When Cu2NiSiO5 in C2/m (temperature: 300) is calculated with HSE06, the fraction of the scattering of heat-carrying phonons arising from four-phonon (4ph) processes in an HSE06 Boltzmann transport calculation at 300 K is 15.4 % and the mean free path above which phonons carry half of the heat at 300 K (Boltzmann transport, HSE06) is 50.8 nm.
We ran HSE06 on trigonal Ge$_5$Te$_6$ in P$\bar{3}$1c, #163 (temperature: 300) and found that its fraction of the scattering of heat-carrying phonons arising from four-phonon (4ph) processes in an HSE06 Boltzmann transport calculation at 300 K is 14.2 % and its mean free path above which phonons carry half of the heat at 300 K (Boltzmann transport, HSE06) is 6.9 nm.